Computed values

AuCu<sub>2</sub> (#164), uniaxial [0001] strain of -3%, laterally clamped by PET-OMAD-S (machine-learned potential) (remark: without LO-TO splitting) → top zone-centre optical mode 262 cm^-1
In3Ga2AsN6 (P3m1) by PET-OMAD-S (machine-learned potential) → C<sub>44</sub> 47.21 GPa
AlAs<sub>4</sub>Ga<sub>3</sub> (#156), ε_[0001] = -0.75%, uniaxial by DFT-LDA → theoretical E<sub>g</sub>^dir 0.417 eV; vs observed: Ga0.75Al0.25As (alloy, F-43m): band gap = 1.81 eV (film, 300 K, direct, reflectivity)
MoSi<sub>4</sub>Ti<sub>2</sub>W (#6), biaxially strained by +3% in the (001) plane, cell otherwise fixed by PET-MAD-S 1.6 (machine-learned potential) (remark: doubtful: it relaxed to a cell whose proportions differ from the given one's by over 8%) → total energy per atom referenced to zero strain 33.17 meV/atom, average of the two in-plane principal stresses (tension taken as positive) 11.55 GPa